Simulation summary

At the DFT-r2SCAN level, substitutional Bi on the In site in indium aluminum phosphide (InAlP₂) (No. 115) shows a no. of unpaired electrons for defect charge +2 of 0.0, a no. of unpaired electrons for defect charge +1 of 1, a no. of unpaired electrons for defect charge 0 of 0.0 and a local magnetic moment on the Bi atom in charge state +1, within its PAW sphere of -0.01 μB. According to DFT-PBEsol, the band of the torsion of OH bonded to Si (one mode per cell) at the reacting site before the step O-HfI3* + H2S → O-HfI2(SH)* + HI (earlier: HfI4 binds at O-H and loses I as HI) on low-cristobalite SiO₂(101) (single-silanol coverage: 4.9 nm⁻²) (cell area 1.6 nm²) (remark: not checked against measurements; rough, from few k-points) has an in-plane IR intensity per cell (x + y) of 81 km/mol.